Relaxed structures from a DFT study of a Ga vacancy near the interface of pseudomorphic Al0.25Ga0.75N on GaN(0001)

They can include metastable forms and reference structures, such as a clean host or a free molecule. Learned potentials proposed many of the starting structures, and made any amorphous part.

A periodic cell (Al20Ga139N160, charge -1, net moment 2 μB), relaxed in r2SCAN:
319
Lattice="12.7344 0 0 0 11.0283 0 0 0 25.7721" pbc="T T T"
N 3.184 1.829 0.682
N 6.367 1.841 0.719
N 9.549 1.839 0.67
N 12.733 1.835 0.717
N 4.789 4.599 0.727
N 7.957 4.596 0.723
N 11.14 4.597 0.718
N 3.193 7.364 0.728
N 6.367 7.354 0.675
N 9.548 7.354 0.721
N 12.726 7.357 0.683
N 1.591 10.107 0.721
N 4.776 10.11 0.722
N 7.96 10.109 0.719
N 11.137 10.107 0.723
N 1.611 4.609 0.842
Ga 1.589 0.927 1.341
Ga 4.769 0.925 1.345
Ga 7.966 0.925 1.338
Ga 11.142 0.928 1.334
Ga 0.035 3.696 1.299
Ga 3.164 3.687 1.317
Ga 9.56 3.674 1.334
Ga 1.59 6.414 1.319
Ga 7.954 6.435 1.343
Ga 11.148 6.427 1.342
Ga 6.367 9.185 1.343
Ga 12.732 9.184 1.344
Ga 6.369 3.677 1.356
Ga 4.778 6.436 1.351
Ga 3.181 9.194 1.357
Ga 9.55 9.189 1.353
N 1.594 0.92 3.302
N 4.778 0.918 3.303
N 7.961 0.92 3.298
N 11.138 0.92 3.297
N 3.203 3.666 3.31
N 6.372 3.677 3.311
N 9.549 3.675 3.298
N 12.726 3.672 3.302
N 4.779 6.436 3.308
N 7.957 6.436 3.302
N 11.143 6.436 3.303
N 1.591 6.457 3.311
N 3.186 9.196 3.311
N 6.368 9.188 3.302
N 9.549 9.19 3.308
N 12.732 9.194 3.303
Ga -0.001 1.845 3.923
Ga 3.185 1.841 3.934
Ga 6.369 1.839 3.933
Ga 9.553 1.841 3.931
Ga 1.595 4.598 3.888
Ga 4.775 4.593 3.934
Ga 7.963 4.596 3.932
Ga 11.148 4.592 3.924
Ga 0.002 7.355 3.935
Ga 3.181 7.355 3.935
Ga 6.368 7.352 3.939
Ga 9.553 7.351 3.933
Ga 1.59 10.113 3.933
Ga 4.777 10.111 3.934
Ga 7.959 10.111 3.932
Ga 11.142 10.114 3.93
N 0 1.837 5.889
N 3.185 1.836 5.896
N 6.368 1.839 5.892
N 9.55 1.839 5.891
N 1.593 4.597 5.875
N 4.779 4.598 5.896
N 7.96 4.596 5.892
N 11.141 4.597 5.89
N 3.187 7.355 5.896
N 6.369 7.354 5.896
N 9.55 7.354 5.893
N 12.732 7.355 5.896
N 1.592 10.109 5.893
N 4.777 10.11 5.894
N 7.959 10.111 5.891
N 11.142 10.111 5.891
Ga 1.59 0.92 6.521
Ga 4.776 0.92 6.524
Ga 7.96 0.921 6.523
Ga 11.144 0.921 6.521
Ga 0.005 3.679 6.51
Ga 3.18 3.68 6.513
Ga 6.368 3.678 6.524
Ga 9.553 3.678 6.521
Ga 1.592 6.429 6.513
Ga 4.776 6.434 6.525
Ga 7.96 6.434 6.524
Ga 11.142 6.433 6.521
Ga -0.001 9.191 6.523
Ga 3.184 9.191 6.524
Ga 6.368 9.192 6.525
Ga 9.551 9.191 6.523
N 1.591 0.919 8.48
N 4.776 0.919 8.482
N 7.959 0.919 8.481
N 11.142 0.92 8.479
N 0 3.677 8.477
N 3.183 3.677 8.476
N 6.368 3.676 8.484
N 9.55 3.677 8.48
N 1.592 6.433 8.476
N 4.776 6.434 8.483
N 7.959 6.434 8.482
N 11.141 6.434 8.48
N -0.001 9.192 8.481
N 3.183 9.192 8.485
N 6.367 9.191 8.482
N 9.55 9.191 8.483
Ga 0 1.839 9.111
Ga 3.183 1.84 9.109
Ga 6.367 1.837 9.115
Ga 9.551 1.839 9.112
Ga 1.593 4.596 9.11
Ga 4.773 4.596 9.112
Ga 7.96 4.596 9.115
Ga 11.143 4.596 9.111
Ga 0 7.352 9.109
Ga 3.182 7.351 9.112
Ga 6.367 7.353 9.114
Ga 9.551 7.351 9.114
Ga 1.59 10.111 9.114
Ga 4.776 10.111 9.116
Ga 7.958 10.111 9.115
Ga 11.143 10.111 9.114
N -0.001 1.836 11.069
N 3.183 1.838 11.065
N 6.367 1.835 11.072
N 9.55 1.838 11.066
N 1.593 4.596 11.069
N 4.772 4.596 11.071
N 7.96 4.597 11.072
N 11.139 4.596 11.07
N 3.183 7.35 11.071
N -0.001 7.352 11.064
N 6.367 7.353 11.068
N 9.55 7.35 11.072
N 1.589 10.111 11.072
N 4.777 10.111 11.073
N 7.956 10.111 11.072
N 11.144 10.111 11.071
Ga 1.592 0.92 11.707
Ga 4.773 0.92 11.709
Ga 7.96 0.92 11.71
Ga 11.14 0.92 11.708
Ga -0.001 3.676 11.696
Ga 3.182 3.675 11.707
Ga 6.366 3.676 11.698
Ga 9.55 3.674 11.708
Ga 1.589 6.434 11.707
Ga 4.776 6.434 11.709
Ga 7.957 6.434 11.71
Ga 11.143 6.434 11.707
Ga -0.001 9.188 11.708
Ga 3.183 9.19 11.697
Ga 6.366 9.189 11.71
Ga 9.55 9.191 11.698
N 6.365 3.676 13.645
N 12.732 3.676 13.643
N 3.182 9.19 13.644
N 9.548 9.19 13.645
N 1.621 0.937 13.667
N 4.743 0.936 13.668
N 7.988 0.937 13.669
N 11.11 0.936 13.667
N 3.182 3.64 13.667
N 9.549 3.64 13.667
N 1.559 6.451 13.667
N 4.805 6.451 13.668
N 7.926 6.451 13.668
N 11.172 6.451 13.667
N 6.366 9.154 13.67
N 12.732 9.154 13.667
Al 3.182 1.838 14.273
Ga 6.366 1.838 14.287
Al 9.549 1.838 14.273
Ga 12.733 1.838 14.285
Ga 1.59 4.594 14.284
Ga 4.774 4.594 14.286
Ga 7.957 4.595 14.287
Ga 11.141 4.595 14.285
Ga 3.182 7.352 14.286
Al 6.366 7.352 14.274
Ga 9.549 7.353 14.286
Al 12.733 7.352 14.272
Ga 1.59 10.108 14.285
Ga 4.773 10.109 14.287
Ga 7.958 10.109 14.289
Ga 11.14 10.108 14.286
N 3.183 1.837 16.163
N 9.548 1.837 16.164
N 6.366 1.873 16.241
N 12.732 1.872 16.237
N 1.559 4.576 16.237
N 4.805 4.576 16.24
N 7.925 4.577 16.24
N 11.17 4.576 16.237
N 3.182 7.387 16.239
N 6.366 7.352 16.166
N 9.547 7.388 16.239
N 12.732 7.352 16.163
N 1.621 10.089 16.238
N 4.742 10.09 16.241
N 7.988 10.091 16.243
N 11.109 10.09 16.239
Ga 1.596 0.92 16.846
Ga 4.768 0.922 16.85
Ga 11.133 0.921 16.849
Ga 3.181 3.667 16.847
Al 6.365 3.675 16.845
Ga 9.548 3.667 16.849
Al 12.731 3.675 16.841
Ga 1.583 6.436 16.847
Ga 4.78 6.436 16.848
Ga 11.146 6.437 16.846
Al 3.181 9.19 16.844
Al 9.548 9.19 16.846
Ga 12.732 9.183 16.849
Ga 7.964 0.923 16.853
Ga 7.951 6.436 16.851
Ga 6.365 9.182 16.852
N 6.365 3.674 18.733
N 12.73 3.674 18.726
N 3.181 9.19 18.732
N 9.547 9.19 18.735
N 1.624 0.933 18.794
N 4.741 0.936 18.802
N 7.989 0.938 18.806
N 11.104 0.936 18.798
N 3.181 3.636 18.799
N 9.546 3.636 18.798
N 1.555 6.451 18.798
N 4.808 6.452 18.798
N 7.923 6.451 18.803
N 11.171 6.454 18.794
N 6.365 9.151 18.805
N 12.731 9.152 18.801
Al 3.179 1.834 19.407
Ga 6.364 1.845 19.418
Al 9.55 1.839 19.416
Ga 12.733 1.841 19.409
Ga 1.579 4.588 19.408
Ga 4.779 4.591 19.41
Ga 7.952 4.589 19.417
Ga 11.145 4.592 19.409
Ga 3.182 7.357 19.41
Al 6.365 7.351 19.413
Ga 9.549 7.358 19.415
Al 12.729 7.351 19.407
Ga 1.594 10.104 19.416
Ga 4.766 10.104 19.416
Ga 7.963 10.106 19.417
Ga 11.134 10.106 19.418
N 3.177 1.832 21.288
N 9.551 1.839 21.3
N 0.002 1.863 21.346
N 11.167 4.583 21.346
N 12.727 7.348 21.288
N 6.364 7.352 21.299
N 6.361 1.876 21.372
N 1.553 4.571 21.36
N 4.804 4.579 21.358
N 7.921 4.574 21.369
N 3.183 7.386 21.359
N 9.546 7.39 21.368
N 1.621 10.082 21.37
N 4.737 10.088 21.37
N 7.988 10.092 21.371
N 11.106 10.088 21.369
Ga 1.59 0.921 21.979
Ga 4.758 0.924 21.981
Ga 7.966 0.927 21.981
Ga 11.142 0.928 21.99
Ga 3.163 3.672 21.964
Al 6.359 3.678 21.98
Ga 9.559 3.672 21.989
Al 12.722 3.667 22.004
Ga 1.578 6.415 21.962
Ga 4.777 6.434 21.974
Ga 7.95 6.434 21.978
Ga 11.147 6.429 21.978
Al 3.178 9.182 21.98
Ga 6.364 9.183 21.978
Al 9.548 9.189 21.98
Ga 12.728 9.173 21.98
N 12.6 3.597 23.804
N 1.619 0.923 23.931
N 4.741 0.927 23.935
N 7.987 0.939 23.935
N 11.094 0.915 23.937
N 3.377 3.523 23.863
N 9.525 3.64 23.936
N 6.366 3.679 23.871
N 4.816 6.458 23.931
N 7.917 6.452 23.932
N 11.161 6.452 23.93
N 1.557 6.681 23.864
N 6.367 9.149 23.933
N 12.719 9.149 23.935
N 3.187 9.194 23.872
N 9.54 9.181 23.871
Ga 6.361 1.846 24.537
Al 9.555 1.843 24.539
Ga 0.003 1.884 24.528
Ga 7.956 4.592 24.541
Ga 11.188 4.574 24.529
Ga 9.545 7.348 24.538
Al 6.37 7.354 24.548
Ga 1.584 10.1 24.538
Ga 4.774 10.102 24.542
Ga 7.962 10.109 24.537
Ga 11.125 10.109 24.54
Al 3.163 1.802 24.567
Ga 4.785 4.615 24.56
Ga 3.208 7.357 24.561
Al 12.69 7.352 24.57

A periodic cell (Al20Ga139N160, charge +1), relaxed in r2SCAN:
319
Lattice="12.7344 0 0 0 11.0283 0 0 0 25.7721" pbc="T T T"
N 6.353 1.838 0.707
N 9.562 1.835 0.662
N 0.036 1.905 0.709
N 3.142 1.904 0.663
N 4.705 4.586 0.707
N 7.956 4.588 0.704
N 11.214 4.585 0.707
N 0.043 7.283 0.664
N 3.137 7.288 0.71
N 6.353 7.351 0.662
N 9.561 7.352 0.707
N 1.591 10.106 0.708
N 4.742 10.111 0.704
N 7.96 10.11 0.706
N 11.171 10.107 0.705
Ga 1.595 0.92 1.348
Ga 4.743 0.942 1.331
Ga 7.963 0.926 1.335
Ga 11.161 0.94 1.331
Ga 6.341 3.674 1.341
Ga 9.575 3.667 1.331
Ga 4.772 6.431 1.346
Ga 7.952 6.438 1.334
Ga 11.153 6.429 1.346
Ga 0.018 9.149 1.336
Ga 3.163 9.158 1.347
Ga 6.357 9.193 1.332
Ga 9.559 9.198 1.344
Ga 0.118 3.744 1.39
Ga 3.069 3.734 1.381
Ga 1.585 6.288 1.383
N 1.592 0.913 3.293
N 4.763 0.922 3.281
N 7.96 0.924 3.285
N 11.149 0.921 3.281
N 0.008 3.678 3.333
N 3.174 3.676 3.326
N 6.359 3.679 3.287
N 9.556 3.676 3.28
N 1.589 6.42 3.329
N 4.775 6.431 3.291
N 7.956 6.435 3.284
N 11.144 6.431 3.292
N 0.001 9.174 3.285
N 3.18 9.177 3.292
N 6.363 9.19 3.283
N 9.552 9.192 3.29
Ga 0.001 1.832 3.943
Ga 3.18 1.833 3.947
Ga 6.362 1.837 3.926
Ga 9.553 1.838 3.929
Ga 4.775 4.595 3.943
Ga 7.959 4.594 3.923
Ga 11.14 4.595 3.942
Ga 3.184 7.346 3.945
Ga 12.731 7.346 3.949
Ga 6.367 7.354 3.933
Ga 9.549 7.353 3.93
Ga 1.59 10.1 3.934
Ga 4.771 10.108 3.925
Ga 7.957 10.111 3.926
Ga 11.146 10.107 3.926
Ga 1.591 4.592 3.993
N -0.001 1.834 5.892
N 3.182 1.835 5.894
N 6.365 1.836 5.878
N 9.551 1.836 5.88
N 1.591 4.592 5.926
N 4.775 4.594 5.891
N 7.958 4.592 5.876
N 11.141 4.593 5.891
N 3.184 7.349 5.893
N 12.732 7.349 5.895
N 6.366 7.351 5.883
N 9.55 7.35 5.881
N 1.591 10.105 5.884
N 4.773 10.108 5.878
N 7.958 10.108 5.878
N 11.143 10.107 5.878
Ga 1.59 0.914 6.532
Ga 4.776 0.915 6.526
Ga 7.957 0.917 6.52
Ga 11.14 0.915 6.526
Ga 3.188 3.671 6.541
Ga 6.368 3.673 6.526
Ga 9.547 3.674 6.526
Ga 12.728 3.671 6.541
Ga 1.591 6.436 6.542
Ga 4.777 6.432 6.532
Ga 7.958 6.43 6.522
Ga 11.138 6.431 6.532
Ga 3.184 9.189 6.529
Ga 6.366 9.19 6.522
Ga 9.549 9.189 6.522
Ga 12.732 9.189 6.529
N 1.59 0.916 8.482
N 4.776 0.916 8.477
N 7.957 0.917 8.473
N 11.14 0.916 8.477
N 3.185 3.672 8.489
N 6.367 3.673 8.479
N 9.548 3.674 8.477
N 12.731 3.672 8.491
N 1.591 6.433 8.489
N 4.775 6.431 8.482
N 7.958 6.43 8.474
N 11.14 6.431 8.482
N 3.183 9.189 8.481
N 6.366 9.188 8.474
N 9.549 9.188 8.476
N 12.732 9.189 8.479
Ga 3.184 1.833 9.12
Ga 6.367 1.834 9.117
Ga 9.548 1.835 9.115
Ga 12.732 1.832 9.122
Ga 1.592 4.593 9.123
Ga 4.776 4.593 9.122
Ga 7.959 4.594 9.118
Ga 11.137 4.593 9.122
Ga 9.548 7.35 9.117
Ga 3.184 7.35 9.122
Ga 6.368 7.351 9.115
Ga 12.731 7.351 9.12
Ga 1.589 10.107 9.12
Ga 4.777 10.107 9.118
Ga 7.957 10.108 9.115
Ga 11.141 10.107 9.118
N 3.184 1.834 11.07
N 6.367 1.833 11.072
N 9.549 1.835 11.067
N 12.732 1.831 11.075
N 1.593 4.594 11.077
N 4.774 4.594 11.075
N 7.96 4.595 11.072
N 11.137 4.594 11.075
N 3.184 7.348 11.076
N 9.548 7.348 11.072
N 6.368 7.351 11.067
N 12.732 7.35 11.071
N 1.589 10.107 11.073
N 4.778 10.108 11.072
N 7.956 10.109 11.071
N 11.142 10.108 11.073
Ga 1.592 0.916 11.711
Ga 4.775 0.917 11.711
Ga 7.959 0.917 11.712
Ga 11.138 0.917 11.712
Ga 3.184 3.671 11.711
Ga 6.368 3.673 11.701
Ga 9.548 3.671 11.712
Ga 12.732 3.673 11.7
Ga 1.589 6.432 11.711
Ga 4.778 6.432 11.711
Ga 7.956 6.432 11.712
Ga 11.141 6.432 11.711
Ga 3.183 9.189 11.701
Ga 6.367 9.186 11.712
Ga 9.548 9.188 11.701
Ga 12.732 9.187 11.712
N 6.368 3.672 13.649
N 12.731 3.673 13.649
N 3.183 9.19 13.648
N 9.548 9.188 13.65
N 1.622 0.933 13.671
N 4.746 0.933 13.672
N 7.989 0.934 13.674
N 11.108 0.933 13.672
N 3.184 3.637 13.672
N 9.548 3.636 13.672
N 1.56 6.45 13.672
N 4.808 6.449 13.671
N 7.927 6.448 13.674
N 11.17 6.449 13.671
N 6.367 9.152 13.673
N 12.732 9.154 13.672
Al 3.184 1.832 14.27
Ga 6.367 1.835 14.288
Al 9.549 1.835 14.276
Ga 12.732 1.833 14.281
Ga 1.59 4.592 14.28
Ga 4.778 4.593 14.282
Ga 7.958 4.592 14.287
Ga 11.138 4.593 14.282
Ga 3.185 7.352 14.281
Al 6.368 7.35 14.275
Ga 9.548 7.351 14.288
Al 12.731 7.351 14.269
Ga 1.591 10.106 14.286
Ga 4.775 10.107 14.287
Ga 7.958 10.107 14.289
Ga 11.14 10.107 14.287
N 3.184 1.829 16.165
N 9.549 1.836 16.174
N 6.366 1.871 16.248
N 12.732 1.866 16.24
N 1.56 4.574 16.24
N 4.81 4.576 16.241
N 7.927 4.575 16.248
N 11.167 4.576 16.24
N 3.187 7.388 16.24
N 6.368 7.351 16.173
N 9.548 7.386 16.249
N 12.728 7.352 16.164
N 1.621 10.087 16.246
N 4.745 10.089 16.247
N 7.989 10.09 16.25
N 11.109 10.089 16.247
Ga 1.596 0.918 16.841
Ga 4.769 0.918 16.846
Ga 7.963 0.92 16.849
Ga 11.134 0.919 16.846
Ga 3.189 3.662 16.823
Al 6.368 3.673 16.843
Ga 9.548 3.667 16.847
Al 12.727 3.67 16.822
Ga 1.584 6.441 16.822
Ga 4.782 6.434 16.841
Ga 7.952 6.433 16.849
Ga 11.146 6.434 16.842
Al 3.184 9.189 16.84
Ga 6.366 9.182 16.849
Al 9.549 9.188 16.846
Ga 12.731 9.181 16.844
N 6.367 3.673 18.741
N 12.722 3.667 18.713
N 3.183 9.188 18.738
N 9.551 9.19 18.743
N 1.623 0.934 18.806
N 4.741 0.934 18.811
N 7.99 0.937 18.813
N 11.109 0.934 18.811
N 3.192 3.629 18.781
N 9.548 3.636 18.812
N 4.808 6.449 18.806
N 7.925 6.448 18.813
N 11.174 6.448 18.807
N 1.557 6.46 18.779
N 12.732 9.149 18.808
N 6.364 9.152 18.813
Ga 1.587 4.59 19.317
Al 3.182 1.836 19.397
Ga 6.365 1.841 19.41
Al 9.55 1.835 19.41
Ga 12.733 1.843 19.397
Ga 4.779 4.588 19.395
Ga 7.952 4.588 19.414
Ga 11.148 4.588 19.398
Al 0 7.348 19.395
Ga 3.18 7.354 19.393
Al 6.366 7.351 19.407
Ga 9.549 7.357 19.407
Ga 1.596 10.101 19.404
Ga 4.766 10.104 19.413
Ga 7.963 10.105 19.41
Ga 11.138 10.104 19.412
N 1.561 4.574 21.247
N 3.173 1.848 21.298
N 9.556 1.836 21.306
N 0.009 7.334 21.296
N 6.363 7.353 21.302
N 0.007 1.889 21.372
N 6.359 1.874 21.376
N 4.792 4.571 21.369
N 7.923 4.569 21.386
N 11.19 4.568 21.373
N 3.172 7.373 21.365
N 9.553 7.39 21.372
N 1.623 10.083 21.37
N 4.728 10.089 21.384
N 7.991 10.091 21.375
N 11.121 10.09 21.381
Al 0.054 3.703 21.901
Ga 3.134 3.695 21.907
Ga 1.587 6.375 21.907
Ga 1.595 0.914 21.958
Ga 4.753 0.93 21.971
Ga 7.964 0.925 21.971
Ga 11.149 0.929 21.969
Al 6.35 3.675 21.974
Ga 9.562 3.667 21.969
Ga 4.78 6.435 21.956
Ga 7.951 6.438 21.969
Ga 11.147 6.432 21.958
Ga 0.007 9.161 21.969
Al 3.172 9.169 21.971
Ga 6.362 9.188 21.971
Al 9.554 9.194 21.973
N 0.295 3.839 23.823
N 1.619 0.914 23.92
N 4.674 0.99 23.936
N 7.994 0.96 23.931
N 11.166 0.978 23.936
N 9.609 3.648 23.935
N 6.301 3.688 23.876
N 2.874 3.802 23.888
N 1.554 6.093 23.889
N 11.174 6.445 23.918
N 4.806 6.451 23.918
N 7.921 6.461 23.929
N 0.033 9.06 23.933
N 3.15 9.111 23.872
N 6.351 9.17 23.931
N 9.565 9.206 23.869
N 1.566 4.571 24.357
Ga 6.345 1.846 24.532
Al 9.572 1.843 24.541
Ga 0.07 1.894 24.54
Al 3.095 1.889 24.548
Ga 4.695 4.625 24.538
Ga 7.952 4.599 24.528
Ga 11.223 4.618 24.539
Al 0.013 7.241 24.549
Ga 3.165 7.255 24.54
Al 6.361 7.363 24.538
Ga 9.553 7.363 24.53
Ga 1.591 10.076 24.535
Ga 4.733 10.107 24.528
Ga 7.963 10.12 24.53
Ga 11.176 10.096 24.529

A periodic cell (Al20Ga139N160, net moment 3 μB), relaxed in r2SCAN:
319
Lattice="12.7344 0 0 0 11.0283 0 0 0 25.7721" pbc="T T T"
N 3.183 1.823 0.676
N 6.366 1.841 0.714
N 9.549 1.84 0.669
N 12.731 1.828 0.721
N 4.785 4.598 0.717
N 7.956 4.596 0.716
N 11.133 4.599 0.721
N 3.191 7.359 0.717
N 6.366 7.352 0.67
N 9.547 7.355 0.716
N 12.72 7.358 0.677
N 1.591 10.104 0.716
N 4.776 10.106 0.716
N 7.959 10.109 0.714
N 11.134 10.108 0.716
N 1.59 4.594 0.892
Ga 1.594 0.917 1.349
Ga 4.775 0.917 1.343
Ga 7.962 0.922 1.339
Ga 11.13 0.918 1.343
Ga 3.203 3.656 1.319
Ga 9.543 3.67 1.343
Ga 12.712 3.663 1.334
Ga 4.781 6.437 1.347
Ga 7.951 6.437 1.343
Ga 1.584 6.46 1.32
Ga 6.368 9.183 1.342
Ga 12.729 9.19 1.344
Ga 6.37 3.675 1.353
Ga 11.141 6.437 1.35
Ga 3.184 9.194 1.354
Ga 9.546 9.19 1.354
N 1.591 0.918 3.301
N 4.774 0.918 3.297
N 7.959 0.92 3.295
N 11.136 0.918 3.297
N 3.189 3.669 3.292
N 6.367 3.675 3.304
N 9.547 3.673 3.297
N 12.725 3.671 3.301
N 1.588 6.442 3.292
N 4.777 6.434 3.3
N 7.955 6.434 3.298
N 11.14 6.435 3.302
N 3.183 9.192 3.304
N 6.366 9.187 3.297
N 9.548 9.19 3.305
N 12.731 9.19 3.299
Ga 3.183 1.836 3.936
Ga 6.366 1.837 3.934
Ga 9.548 1.838 3.938
Ga 12.731 1.835 3.934
Ga 1.591 4.595 3.915
Ga 4.774 4.595 3.933
Ga 7.958 4.596 3.936
Ga 11.138 4.595 3.934
Ga 3.183 7.352 3.933
Ga 6.366 7.352 3.94
Ga 9.547 7.352 3.937
Ga 12.732 7.353 3.937
Ga 1.589 10.108 3.937
Ga 4.776 10.109 3.935
Ga 7.956 10.11 3.935
Ga 11.14 10.109 3.936
N 3.182 1.837 5.89
N 6.366 1.837 5.889
N 9.549 1.838 5.891
N 12.732 1.837 5.888
N 1.591 4.595 5.878
N 4.774 4.595 5.888
N 7.957 4.595 5.89
N 11.14 4.595 5.889
N 3.182 7.352 5.888
N 6.366 7.352 5.892
N 9.548 7.352 5.891
N 12.732 7.352 5.89
N 1.59 10.108 5.891
N 4.774 10.109 5.89
N 7.957 10.11 5.889
N 11.141 10.109 5.89
Ga 1.59 0.918 6.525
Ga 4.774 0.919 6.526
Ga 7.957 0.919 6.527
Ga 11.141 0.919 6.526
Ga 0 3.677 6.522
Ga 3.18 3.677 6.522
Ga 6.365 3.676 6.526
Ga 9.549 3.676 6.527
Ga 1.59 6.431 6.522
Ga 4.773 6.432 6.525
Ga 7.957 6.433 6.528
Ga 11.14 6.433 6.526
Ga 3.182 9.19 6.526
Ga 6.366 9.191 6.527
Ga 9.549 9.19 6.527
Ga 12.732 9.19 6.527
N 1.59 0.919 8.479
N 4.774 0.919 8.48
N 7.957 0.919 8.48
N 11.141 0.919 8.48
N -0.001 3.676 8.479
N 3.181 3.676 8.477
N 6.365 3.676 8.482
N 9.549 3.676 8.48
N 1.59 6.432 8.477
N 4.773 6.433 8.479
N 7.957 6.433 8.481
N 11.141 6.433 8.479
N 3.182 9.19 8.482
N 6.365 9.19 8.48
N 9.549 9.19 8.483
N 12.732 9.19 8.48
Ga 3.182 1.838 9.114
Ga 6.365 1.837 9.117
Ga 9.549 1.838 9.115
Ga 12.733 1.837 9.116
Ga 1.591 4.595 9.116
Ga 4.772 4.595 9.116
Ga 7.958 4.595 9.118
Ga 11.14 4.595 9.116
Ga -0.001 7.351 9.114
Ga 3.182 7.35 9.116
Ga 6.365 7.352 9.115
Ga 9.549 7.351 9.118
Ga 1.589 10.11 9.117
Ga 4.775 10.11 9.117
Ga 7.956 10.11 9.118
Ga 11.142 10.11 9.118
N 3.182 1.838 11.066
N 6.366 1.835 11.072
N 9.549 1.838 11.068
N 12.733 1.835 11.072
N 1.593 4.596 11.071
N 4.772 4.596 11.072
N 7.96 4.596 11.073
N 11.139 4.596 11.072
N 3.182 7.349 11.072
N 9.55 7.349 11.073
N -0.001 7.352 11.066
N 6.366 7.352 11.067
N 1.588 10.111 11.072
N 4.776 10.11 11.072
N 7.955 10.111 11.073
N 11.143 10.111 11.072
Ga 1.592 0.92 11.71
Ga 4.772 0.92 11.711
Ga 7.959 0.92 11.712
Ga 11.14 0.92 11.711
Ga 3.182 3.674 11.71
Ga 6.365 3.676 11.7
Ga 9.549 3.674 11.711
Ga 12.733 3.676 11.7
Ga 1.589 6.434 11.71
Ga 4.775 6.434 11.711
Ga 7.956 6.434 11.711
Ga 11.143 6.434 11.711
Ga 3.182 9.19 11.699
Ga 6.366 9.188 11.711
Ga 9.549 9.19 11.7
Ga 12.733 9.188 11.71
N 6.366 3.676 13.646
N 12.733 3.676 13.646
N 3.182 9.19 13.646
N 9.549 9.19 13.647
N 1.622 0.937 13.67
N 4.743 0.937 13.67
N 7.989 0.937 13.67
N 11.11 0.937 13.67
N 3.182 3.64 13.67
N 9.549 3.64 13.67
N 1.559 6.451 13.67
N 4.805 6.451 13.67
N 7.927 6.451 13.67
N 11.172 6.451 13.67
N 6.366 9.155 13.67
N 12.733 9.154 13.669
Al 3.183 1.838 14.274
Ga 6.366 1.838 14.287
Al 9.549 1.838 14.274
Ga 12.733 1.838 14.287
Ga 1.59 4.595 14.286
Ga 4.775 4.595 14.286
Ga 7.957 4.595 14.287
Ga 11.141 4.595 14.286
Al -0.001 7.352 14.273
Ga 3.183 7.353 14.286
Al 6.366 7.352 14.274
Ga 9.549 7.353 14.287
Ga 1.591 10.109 14.286
Ga 4.774 10.109 14.287
Ga 7.958 10.109 14.288
Ga 11.141 10.109 14.287
N 3.183 1.838 16.167
N 9.549 1.838 16.168
N -0.001 1.873 16.242
N 6.367 1.874 16.243
N 1.56 4.577 16.242
N 4.806 4.577 16.242
N 7.927 4.577 16.242
N 11.172 4.577 16.242
N -0.001 7.353 16.166
N 3.183 7.388 16.241
N 6.367 7.353 16.167
N 9.549 7.389 16.242
N 1.622 10.091 16.241
N 4.744 10.091 16.242
N 7.989 10.092 16.244
N 11.11 10.091 16.242
Ga 1.597 0.921 16.845
Ga 4.769 0.922 16.847
Ga 7.964 0.923 16.849
Ga 11.135 0.922 16.847
Al -0.001 3.676 16.842
Ga 3.183 3.669 16.845
Al 6.367 3.676 16.843
Ga 9.549 3.669 16.847
Ga 1.585 6.437 16.845
Ga 4.781 6.437 16.845
Ga 7.952 6.437 16.848
Ga 11.147 6.438 16.845
Ga -0.001 9.184 16.847
Al 3.182 9.191 16.842
Ga 6.366 9.184 16.848
Al 9.549 9.191 16.844
N -0.001 3.676 18.734
N 6.367 3.676 18.734
N 3.183 9.191 18.733
N 9.549 9.191 18.735
N 1.624 0.935 18.8
N 4.742 0.938 18.803
N 7.991 0.94 18.806
N 11.107 0.938 18.803
N 3.183 3.637 18.802
N 9.549 3.638 18.803
N 1.558 6.452 18.802
N 4.809 6.453 18.8
N 7.925 6.452 18.804
N 11.173 6.454 18.8
N 6.366 9.153 18.804
N 12.733 9.153 18.803
Ga 0 1.842 19.404
Al 3.182 1.836 19.405
Ga 6.366 1.845 19.411
Al 9.55 1.839 19.41
Ga 1.587 4.592 19.402
Ga 4.782 4.593 19.406
Ga 7.952 4.592 19.41
Ga 11.146 4.594 19.403
Ga 3.185 7.359 19.405
Al 6.367 7.353 19.407
Ga 9.55 7.36 19.409
Al 12.732 7.352 19.404
Ga 1.597 10.104 19.411
Ga 4.768 10.106 19.41
Ga 7.964 10.107 19.41
Ga 11.136 10.106 19.411
N 3.179 1.835 21.291
N 9.552 1.84 21.3
N 12.73 7.35 21.291
N 6.368 7.354 21.297
N 0.004 1.873 21.358
N 6.364 1.877 21.37
N 1.562 4.577 21.366
N 4.808 4.58 21.359
N 7.926 4.577 21.368
N 11.175 4.581 21.358
N 3.187 7.388 21.359
N 9.549 7.392 21.367
N 1.623 10.085 21.369
N 4.74 10.09 21.368
N 7.991 10.093 21.368
N 11.109 10.091 21.368
Ga 1.598 0.92 21.971
Ga 4.764 0.924 21.973
Ga 7.965 0.926 21.973
Ga 11.14 0.925 21.974
Al 0.006 3.68 21.954
Ga 3.175 3.673 21.967
Al 6.363 3.679 21.973
Ga 9.554 3.672 21.974
Ga 1.585 6.426 21.966
Ga 4.782 6.437 21.968
Ga 7.952 6.438 21.971
Ga 11.148 6.437 21.97
Al 3.182 9.185 21.973
Ga 6.366 9.184 21.971
Al 9.549 9.192 21.972
Ga 12.732 9.177 21.973
N 12.577 3.585 23.816
N 1.624 0.923 23.93
N 4.745 0.927 23.931
N 7.993 0.943 23.931
N 11.105 0.935 23.931
N 3.352 3.534 23.873
N 9.544 3.642 23.931
N 6.374 3.68 23.867
N 4.819 6.458 23.927
N 7.922 6.455 23.929
N 11.163 6.458 23.929
N 1.553 6.651 23.872
N 6.371 9.15 23.929
N 3.19 9.193 23.868
N 9.545 9.192 23.866
N 12.721 9.155 23.931
Ga 0.014 1.826 24.549
Ga 6.364 1.846 24.531
Al 9.552 1.843 24.541
Ga 4.786 4.613 24.544
Ga 7.954 4.598 24.535
Ga 11.141 4.613 24.55
Ga 3.205 7.351 24.545
Al 6.371 7.355 24.543
Ga 9.541 7.361 24.535
Ga 1.592 10.092 24.533
Ga 4.778 10.101 24.536
Ga 7.961 10.112 24.533
Ga 11.128 10.11 24.536
Al 3.174 1.803 24.558
Al 12.698 7.359 24.56
